Pb5Ga2Cl12 (C2/m) by r2SCAN+rVV10 → cell volume per atom 28 A^3/atom